DFT results

[HSE06-D3(BJ) on r2SCAN+rVV10 geometries] BP on MoSSe in AbA Ac stacking, MoSSe ordered Se-Mo-S from the bottom, sites lettered from the bottom, anions in capitals, strained to a common lattice (remark: not checked against measurements): electrostatic potential step Δφ across the slab (vacuum above minus below) = -680.6 mV